Calculated properties

Within r²SCAN with HSE06 band edges, interstitial Se in Mg2GeSe4 (Pnma) (in the growth that favours it most) (remark: further charges may be stable) is found to have a formation energy with Fermi level at valence band top (charge +4) of 1.26 eV, a formation energy with Fermi level at valence band top (charge +3) of 0.78 eV, a formation energy with Fermi level at valence band top (charge +2) of 0.48 eV, a formation energy with Fermi level at valence band top (charge +1) of 0.96 eV, a formation energy with Fermi level at valence band top (charge 0) of 1.53 eV and a formation energy with Fermi level at valence band top (charge -1) of 3.91 eV.

Within r²SCAN+rVV10 with HSE06 band edges, Sn on As's site in SiAs4Se8 (F-43m) is found to have a transition level above valence band (+1/0) of 0.57 eV, a transition level below conduction band (+1/0) of 0.46 eV, a transition level above valence band (0/-1) of 0.71 eV and a transition level below conduction band (0/-1) of 0.32 eV.

A H interstitial in zinc orthosilicate-III was studied in r²SCAN with HSE06 band edges, where its transition level above valence band (+1/-1) equals 4.34 eV and its transition level below conduction band (+1/-1) equals 0.37 eV.

Dilute vanadium-site Ba in V₆C₅ (P3₁12, trigonal) was studied in r²SCAN, where its heat of solution at saturation equals 7.68 eV and its change of volume equals 15.6 Å³ per solute atom.

Within r²SCAN with HSE06 band edges, O-site N in YScO₂(O₂) (Cm, monoclinic) (on the 2a site, fractional coordinates 0.78, 0, 0.66) is found to have an emission width at 300 K (electron capture at charge 0) of 0.73 eV.

The complex formed by Cd-site Ga and Cd-site Ga in cubic cadmium(II) telluride was studied in HSE (remark: shallow levels aren't counted), where its highest stable charge equals 2 e and its lowest stable charge equals 0 e.

A (10-11) slab of EuGe2-type strontium digermanide (Ge termination above Sr) was studied in r²SCAN, where its tensile surface stress averaged over directions equals 1.4 N/m.

Zr on Sc's site in LiScO2 (I41/amd) was studied in r²SCAN with HSE06 band edges (remark: further charges may be stable), where its transition level above valence band (+1/0) equals 5.11 eV, its transition level below conduction band (+1/0) equals 0.65 eV, its transition level above valence band (-1/-2) equals 5.65 eV and its transition level below conduction band (-1/-2) equals 0.11 eV.